Simulation summary

When a surface Zn atom (bonded to 4 O; 1.4 Å below the adsorbate-free surface's top heavy atom; one of 3 alike) beside intact adsorbed SiMe2(NMe2)2 on hydroxylated (0001) surface of wurtzite ZnO with 5.6 bridging OH groups per nm² (adsorption density 0.92 nm⁻²) is calculated with r²SCAN ΔSCF on r²SCAN+rVV10 geometries (remark: its lab check passed, but had no case like this; the slab has an unscreened polarization field; the slab's own field lowers the top's lines by roughly 0.2 eV against the substrate's; a bond of the surface opens), the E_B(Zn 2p3/2) − E_B(substrate Zn 2p3/2) is 0.22 eV and the initial-state contribution to the Zn 2p3/2 core-level shift relative to the substrate peak is 0.06 eV.